Simulation summary

Calculations on the Ti_Si–B_Si center in β-Si₃N₄ (charge 0, spin 1/2, about Cs symmetry, nucleus: B with 4 N at 1.57 to 1.63 Å, part of the defect, 1.63 Å from the atom with the most spin) with DFT-HSE06 yield a quadrupole coupling eQVzz/h of ¹¹B of -0.59 MHz, a field-gradient asymmetry η of 0.87, a net spin on the atom (in its Voronoi cell) of -0.011 electrons, a net s spin on the atom (in its PAW sphere) of -0.004 electrons and a net p spin on the atom (in its PAW sphere) of -0.012 electrons. Calculations on an ethylcyclopentadienyl (EtCp) adlayer on Ir(100) (lateral cell area: 1.86 nm²) with rev-vdW-DF2 (remark: not checked against measurements; a forced packing, past saturation) yield a mean formation energy per adsorbate (3.2 per nm², against CH4(g) and H2(g)) of 4.80 eV and a mean formation energy per adsorbate (3.8 per nm², against CH4(g) and H2(g)) of 5.32 eV. Calculations on a freestanding 0.98-nm-diameter nanowire oriented along the [001] direction of Cu₃Al in Pmmn (with a the shorter of a and b, 28 atoms per period, composition Al₇Cu₂₁) with DFT-r2SCAN (remark: not checked against measurements) yield an excess energy over the bulk crystal (0 K) of 0.574 eV/atom and an excess energy per nominal surface area (0 K) of 1.87 J/m². With HSE06-D3(BJ)//r²SCAN+rVV10, we obtain for the reaction O-H* + Ta(NMe2)5 → O-Ta(NMe2)4* + HNMe2 (first ligand exchange) on bixbyite In₂O₃(111) with a bridging hydroxyl coverage of 3.4 OH/nm² (lateral cell area of 1.78 nm²) (remark: not checked against measurements; charge probably enters the slab's conduction band, so it's sensitive to the k-mesh and method) a reaction energy (from the separated reactants to the adsorbed products, before desorption) of -2.26 eV and a desorption energy of the gaseous product of 0.58 eV. Calculations on N_O in amorphous Ga-Zn oxide (Ga:Zn = 1:1) (Fermi level at E_c, μ referenced to ½E[N₂] and ½E[O₂]) with HISS (remark: a learned potential made the glass; not checked against measurements, and a related check on crystals missed) yield a standard deviation over sites of the formation energy (charge +1) of 0.46 eV and a standard deviation over sites of the formation energy (charge -1) of 0.29 eV. With r²SCAN+rVV10//rev-vdW-DF2, we obtain for the reaction RuCp2* → Ru(Cp)* + (Cp)* on Ru(10-15) precovered with 8.9 CO per nm² (lateral cell area: 1.69 nm²) (remark: the same calculation in rev-vdW-DF2 missed its lab check on clean surfaces' barriers; the saddle has no imaginary mode on a rigid slab; any barrier to entering the layer is left out) an energy of the transition state relative to the gas-phase reactant of -1.31 eV. Calculations on interstitial F at the Σ3 (112)[11̄0] symmetric tilt grain boundary in fluorite CoSi₂ (solute coverage of one atom per 1.04 nm²) with DFT-PBEsol (remark: not checked against measurements) yield a segregation energy from its most stable form, which pushes one Co off its site into an interstice, in bulk CoSi2 (negative if bound) (most stable site) of -1.44 eV. With DFT-r2SCAN, we obtain for Ge on Al's site next to Si on Al's site in wurtzite AlN in P63mc (charge -2, atom: Ge with 3 N at 2.10 to 2.51 Å and 2 Al at 2.68 Å, part of the defect) a Bader charge of Ge (ground state) of -0.12 e. With rev-vdW-DF2//r²SCAN+rVV10, we obtain for the removal of one surface atom as Pd(g) on bare Pd(100) following chlorine adsorption, 6.6 × 10¹⁴ cm⁻² Cl added (A = 1.21 nm² per surface cell) (remark: not checked against measurements; an upper bound; its electronic state is in doubt; r2SCAN+rVV10's magnetism here may be an artefact) a removal energy (at the easiest site found, with any ligands taken from the surface) of 4.15 eV. Calculations on a C atom (bonded to O and 2 C; one of 2 alike) of intact adsorbed acetylacetone (enol) on a-HfO₂ functionalized with OH at 6.7 groups/nm² (0.84 nm⁻² coverage) with HSE06 ΔSCF on r²SCAN+rVV10 geometries (remark: not checked against measurements; one small patch, and a learned potential made the glass; less sure, as electrons probably drifted into a level that the hole pulls down) yield a core-level C 1s binding-energy shift (relative to C bonded to O and 2 C in gaseous Hacac, C-O 1.25 Å, C-C 1.43 to 1.50 Å) of -0.45 eV. With r²SCAN+rVV10, we obtain for ZrO₂:La (Pca2₁, 6.25% cation-site substitution, 1.56% of O sites vacant for charge balance) (ε_xx = ε_yy = -2% referred to the polar phase's (111) plane, this phase's own lowest-energy orientation, one SQS realization, Zr₃₀La₂O₆₃) a volume per cation site of 33.99 Å³ and a mean in-plane stress (positive if tensile) of -6.8 GPa. Calculations on an O atom (of a hydroxyl; neighbours Zn at 2.07 Å (which has 4 O), Zn at 2.09 Å (4 O), Zn at 2.20 Å (4 O); H at 0.976 Å; 0.98 Å from the defect) at interstitial H (charge -1; as a hydroxyl; nearest metals Zn at 2.5 Å, Zn at 2.6 Å, Zn at 2.6 Å, In at 2.7 Å and In at 2.7 Å) in In-Zn-O in the amorphous phase (In:Zn at. ratio 1:2) with HSE06 ΔSCF on r²SCAN geometries (remark: a learned potential made the glass; it may ionize in a larger cell; metals trap two of the electrons, and in HSE06 such forms are almost never as stable as charge +1; includes a lasting rearrangement of the glass; without the cell's charged background, about 0.2 eV higher per unit of positive charge) yield a core-level O 1s binding-energy shift (relative to its element's mean in the defect-free film) of 1.42 eV.